{"formula": "Ba3SrPo4", "sg": "Pm-3m, #221", "xc": "HSE06 hybrid DFT", "GH [GPa]": 16.51, "VRH-averaged elastic modulus E [GPa]": 41.41, "mixing enthalpy with respect to Fm-3m BaPo and Fm-3m SrPo [meV per atom]": 13.44, "Voigt-Reuss-Hill Poisson ratio ν_VRH": 0.254, "vL (polycrystal) [km s⁻¹]": 2.846, "polycrystalline shear wave velocity [km s⁻¹]": 1.635}
{"formula": "HfZr3Ni6 intermetallic", "sg": "Cm, #8", "xc": "PET-OMat-S (machine-learned potential)", "GH [GPa]": 41.04, "VRH-averaged elastic modulus E [GPa]": 112.8, "max. Γ phonon freq. (computed cell) [cm⁻¹]": 347.1, "mixing enthalpy with respect to Cmce Zr2Ni3 and Cmce Hf2Ni3 [meV per atom]": 1.049, "Voigt-Reuss-Hill Poisson ratio ν_VRH": 0.375, "vL (polycrystal) [km s⁻¹]": 4.840}
{"formula": "Ni2AuZn intermetallic", "sg": "Pmmn, #59", "xc": "PET-OMat-S (machine-learned potential)", "GH [GPa]": 40.15, "VRH-averaged elastic modulus E [GPa]": 110.8, "Voigt-Reuss-Hill Poisson ratio ν_VRH": 0.380, "vL (polycrystal) [km s⁻¹]": 4.173, "polycrystalline shear wave velocity [km s⁻¹]": 1.837, "elastic Debye temperature θD [K]": 260.9}
{"formula": "magnesium lanthanum phosphide (MgLa2P2)", "sg": "P4/mbm, #127", "xc": "SevenNet-l3i5 (machine-learned potential)", "GH [GPa]": 25.27, "VRH-averaged elastic modulus E [GPa]": 67.27, "elastic stiffness coefficient c11 [GPa]": 86.70, "elastic stiffness coefficient c12 [GPa]": 45.01, "elastic stiffness coefficient c13 [GPa]": 54.29, "elastic stiffness coefficient c33 [GPa]": 134.3}
{"formula": "Nb8V intermetallic", "sg": "I4/mmm, #139", "xc": "SevenNet-0 (machine-learned potential)", "GH [GPa]": 12.59, "VRH-averaged elastic modulus E [GPa]": 36.90, "elastic stiffness coefficient c11 [GPa]": 208.1, "elastic stiffness coefficient c12 [GPa]": 155.2, "elastic stiffness coefficient c13 [GPa]": 158.6, "elastic stiffness coefficient c33 [GPa]": 217.4}
{"formula": "La6As2S", "sg": "C2/m", "xc": "SevenNet-l3i5 (machine-learned potential)", "remark": "doubtful: it relaxed to a cell whose proportions differ from the given one's by over 8%", "GH [GPa]": 13.81, "VRH-averaged elastic modulus E [GPa]": 37.44, "max. Γ phonon freq. (computed cell) [cm⁻¹]": 283.1, "Voigt-Reuss-Hill Poisson ratio ν_VRH": 0.355, "vL (polycrystal) [km s⁻¹]": 3.189, "polycrystalline shear wave velocity [km s⁻¹]": 1.510}
{"formula": "Ta4Se3S3", "sg": "Pm, #6", "xc": "PET-OMat-S (machine-learned potential)", "GH [GPa]": 45.06, "VRH-averaged elastic modulus E [GPa]": 114.5, "max. Γ phonon freq. (computed cell) [cm⁻¹]": 381.5, "Voigt-Reuss-Hill Poisson ratio ν_VRH": 0.270, "vL (polycrystal) [km s⁻¹]": 3.968, "polycrystalline shear wave velocity [km s⁻¹]": 2.226}
{"formula": "tantalum chromium tungsten nitride (Ta4CrW3N4)", "sg": "I4mm, #107", "xc": "MACE-MPA-0 (machine-learned potential)", "GH [GPa]": 107.5, "VRH-averaged elastic modulus E [GPa]": 289.3, "max. Γ phonon freq. (computed cell) [cm⁻¹]": 426.7, "mixing enthalpy with respect to P4/nmm TaCrN and P4/nmm TaWN [meV per atom]": -5.798, "Voigt-Reuss-Hill Poisson ratio ν_VRH": 0.345, "vL (polycrystal) [km s⁻¹]": 5.355}